Calculated properties

HSE06 predicts that Li2CaHfF8 (I-4) has a computed least direct gap of 9.53 eV.
r2SCAN gives NaMo6Se2S6 (R-3) a spin polarisation of the current, negative for the minority spin of 28 %, a lowest plasma frequency of any direction of 1.42 eV, a highest plasma frequency of any direction of 1.45 eV, a resistivity times mean free path of 45.3 10⁻¹⁶ Ω m², a resistivity times mean free path, along the best axis of 44.9 10⁻¹⁶ Ω m² and a resistivity times mean free path, along the worst axis of 45.4 10⁻¹⁶ Ω m².